Simulation summary

When a 2D slab of VMoO5 (vanadyl molybdate) (in-plane uniaxial ε = -1%, ⊥ shortest lattice translation) is calculated with DFT (PBEsol), the calculated band-gap energy is 0.00 eV. We ran DFT (PBE) on Cu3Ga2AlO6 (C2/m, #12) and found that its calculated band-gap energy is 1.12 eV.